As<sub>4</sub>SeS<sub>2</sub> in #166 was studied in r2SCAN+rVV10, where its formation energy from the elements equals -0.07 eV/atom.
MoTaC<sub>2</sub> in #187 was studied in HSE06, where its computed VBM–CBM gap equals 0.00 eV.
Within HISS, Cr<sub>5</sub>Nb in #65 is found to have an electronic density of states near the Fermi level (within about 0.2 eV) of 0.409 states/eV per atom.
Within r2SCAN, Hf4NiGaN2 in P-6m2 is found to have a formation energy from the elements of -1.16 eV/atom.
Within r2SCAN+D3(BJ), Al<sub>6</sub>Se<sub>5</sub>S in #156 is found to have an average electron effective mass of 0.49 m₀.
Within SevenNet-0 (machine-learned potential), NbTiF<sub>6</sub> in #225 is found to have a VRH shear modulus G of 29.01 GPa, an E<sub>VRH</sub> of 79.19 GPa, a single-crystal elastic constant C11 of 246.8 GPa, a single-crystal elastic constant C12 of 22.83 GPa, a single-crystal elastic constant C44 of 5.99 GPa and a Poisson's ratio from the Hill-averaged bulk and shear moduli of 0.365.
Zn<sub>2</sub>GdSiGe in #123 was studied in LDA, where its electronic density of states near the Fermi level (within about 0.4 eV) equals 0.765 states/eV per atom, its spin polarisation in the vicinity of the Fermi level equals -58.17 % and its largest local spin magnetic moment μ<sub>spin</sub> equals 6.847 μ_B.
CuCo<sub>4</sub> in #166 was studied in r2SCAN, where its formation energy from the elements equals 0.03 eV/atom.
CuAuS in #63 was studied in r2SCAN, where its crystallographic density D<sub>x</sub> equals 8.731 g/cc, its average nearest-neighbour interatomic distance equals 2.313 Å, its a-axis length equals 3.940 Å, its b equals 6.995 Å, its unit cell dimension c equals 8.075 Å and its mean Au-site bond distance (CN = 2) equals 2.349 Å.
Within PBEsol, Rh<sub>2</sub>TiSc in #123 is found to have a computed VBM–CBM gap of 0.00 eV.
Within r2SCAN+rVV10, ReNb₂WSe₈ in P6̄m2 is found to have a formation energy from the elements of -0.68 eV/atom.
Within PBEsol, NbHf<sub>3</sub>C<sub>2</sub>Si<sub>2</sub> in #156 (uniaxial strain ε = +1.5% along [1-100]) is found to have an electronic density of states near the Fermi level (within about 0.2 eV) of 0.443 states/eV per atom, an E(ε) − E(0) of 1.430 meV per atom and a uniaxial normal stress (compression negative) of 2.590 GPa.
Ga<sub>4</sub>InP<sub>4</sub>Sb in #44 was studied in HSE06, where its maximum first-shell bond length around antimony equals 2.720 Å.
Within MACE-MPA-0+D3(BJ) (machine-learned potential), TeAsI in C2 is found to have a V/N of 31.7 A^3/atom.
AgNCO in #6 was studied in MGGAC, where its computed VBM–CBM gap equals 2.25 eV.
Within HSE06, VTaSi<sub>2</sub>As<sub>2</sub> in #99 (under biaxial strain of +3.6% in the (110) plane) is found to have an electronic density of states near the Fermi level (within about 0.2 eV) of 0.177 states/eV per atom, an E(ε) − E(0) of 46.48 meV per atom and a mean biaxial stress (tension positive) of 12.58 GPa.
Within r2SCAN, YScTi4Co2 in Pm is found to have an a-axis length of 5.974 Å, a b of 3.132 Å, a unit cell dimension c of 7.758 Å, a crystallographic density D<sub>x</sub> of 5.159 g/cc, an average nearest-neighbour interatomic distance of 2.478 Å and a conventional-cell β of 100.7 degrees.
Ni3Fe3Cu2 in Cmmm was studied in PBEsol+DMFT, where its computed VBM–CBM gap equals 0.00 eV.
AlCa<sub>3</sub>O<sub>4</sub>F in #140 was studied in PBEsol, where its average electron effective mass equals 0.44 m₀.
Within GW (G0W0@HSE06), CuLaOTe in #129 is found to have a computed VBM–CBM gap of 2.46 eV. In experiments on it, the band gap is 2.31 eV (298 K, bulk sample).
Within HSE06, CrMo<sub>2</sub>Zr<sub>2</sub>C<sub>5</sub> in #160 (uniaxial strain ε = -1% along [0001]) is found to have a spin polarisation in the vicinity of the Fermi level of -11.59 % and a largest local spin magnetic moment μ<sub>spin</sub> of 2.438 μ_B.
RbAs<sub>4</sub>N<sub>3</sub>O<sub>6</sub> in #191 was studied in SOGGA, where its computed E<sub>g</sub> (direct) equals 3.311 eV.
ZrSn3SSe7 in P3m1 was studied in SevenNet-l3i5+D3(BJ) (machine-learned potential), where its bulk modulus equals 30 GPa.
Within r2SCAN, Pd<sub>4</sub>Mn in #2 (uniaxial strain ε = +1% along [010]) is found to have a maximum first-shell bond length around palladium of 2.792 Å and an avg. transverse strain ε<sub>T</sub> of -0.343 %.